Calculated properties

Compound  Symmetry  Functional  Stiffness coefficient c44 [GPa]  Stiffness coefficient c55 [GPa]  Stiffness coefficient c66 [GPa]
Ba2SrS3  Immm  r2SCAN+rVV10  20.7  46.6  20.6